According to LDA, the Ni3Pt(11-20) surface (R-3m, No. 166) (5.2-Å-thick slab) has a total magnetic moment per atom of 0.6 μ_B/atom. At the optB88-vdW level, the ZrFe2Si2(100) surface (I4/mmm, No. 139) (7.6-Å-thick slab) shows a total magnetic moment per atom of 0.2 μ_B/atom. At the r2SCAN+rVV10 level, the InNiRbCl6(11-20) surface (P312, No. 149) (12.7-Å-thick slab) shows a total magnetic moment per atom of 0.2 μ_B/atom. According to r2SCAN, Co3Fe2 (R-3m, No. 166) (remark: not the ground state) has a total magnetic moment per atom of 2.1 μ_B/atom. According to PBEsol, PdGdKO3 (C2/m, No. 12) has a total magnetic moment per atom of 1.2 μ_B/atom. According to LDA, Pt12Cr3V (Im-3m, No. 229) has a total magnetic moment per atom of 0.6 μ_B/atom. At the rVV10 level, a two-dimensional (2D) nanosheet of TlMoOCl4 (C2, No. 5) (2-layer-thick film) shows a total magnetic moment per atom of 0.1 μ_B/atom. According to PBEsol+SOC, the (001) surface of AmP (Fm-3m) (14.0 Å film) has a total magnetic moment per atom of 2.8 μ_B/atom. According to HSE06, a (001) film of YFe4Sn6 (about 9 Å thick (on the ordered crystal's own axes)) has a total magnetic moment per atom of 0.9 μ_B/atom. At the optPBE-vdW level, the (110) surface of PuSb2 (Cmce) (6.5 Å film) shows a total magnetic moment per atom of 1.7 μ_B/atom. According to r2SCAN, the VScO3(0001) surface (R-3, No. 148) (9.3-Å-thick slab) has a total magnetic moment per atom of 0.4 μ_B/atom. According to r2SCAN, the CuPd2V(110) surface (P4/mmm, No. 123) (3.8-Å-thick slab) has a total magnetic moment per atom of 0.6 μ_B/atom. According to r2SCAN, GaPd2Pt2Fe4Si2Ge (I4mm, No. 107) has a total magnetic moment per atom of 0.7 μ_B/atom. According to TM, the CrNbTe5(010) surface (P21/m, No. 11) (9.6-Å-thick slab) has a total magnetic moment per atom of 0.4 μ_B/atom. According to rVV10, a two-dimensional (2D) nanosheet of SnVSSe3 (Pm, No. 6) (2-layer-thick film) (remark: doubtful: the cells may differ in a second way, such as a distortion that only some of them made, so their differences needn't come from the stated change) has a total magnetic moment per atom of 0.1 μ_B/atom. At the r2SCAN level, a two-dimensional (2D) nanosheet of Mn2MgCl6 (C2/m, No. 12) (2-layer-thick film) (remark: not the ground state) shows a total magnetic moment per atom of 1.1 μ_B/atom. According to SCAN+rVV10, the (100) surface of Mn2Fe3Ni2 (C2/m) (14.8 Å film) (remark: not the ground state) has a total magnetic moment per atom of 2.2 μ_B/atom. At the optB88-vdW level, Cr5MgTe3Se5 (Cm, No. 8) shows a total magnetic moment per atom of 1.1 μ_B/atom. At the HSE06+D3(BJ) level, a two-dimensional (2D) nanosheet of 2H-VSe2 (3-layer-thick film) shows a total magnetic moment per atom of 0.3 μ_B/atom. At the WC level, TiNi (P31m, No. 157) shows a total magnetic moment per atom of 0.1 μ_B/atom. At the TASK level, a sheet of UO2Br (Cmcm) (2 layers) shows a total magnetic moment per atom of 0.2 μ_B/atom. At the rVV10 level, Al8Ni4CoMn3 (I4/mmm, No. 139) shows a total magnetic moment per atom of 0.3 μ_B/atom. According to HSE06, the AgNiPt2(11-20) surface (R-3m, No. 166) (5.5-Å-thick slab) has a total magnetic moment per atom of 0.5 μ_B/atom. According to PBEsol, the NiPdCo3Fe5(110) surface (P4mm, No. 99) (5.7-Å-thick slab) has a total magnetic moment per atom of 2.0 μ_B/atom.